{"compound": "Tb₆IrBr₁₀", "space_group": "P-1, no. 2", "method": "r2SCAN+rVV10", "elastic constant (C24) [GPa]": 0.9, "elastic constant (C25) [GPa]": -1.0, "elastic constant (C26) [GPa]": -7.9, "elastic constant (C34) [GPa]": -10.2, "elastic constant (C35) [GPa]": -6.4, "elastic constant (C36) [GPa]": 1.1}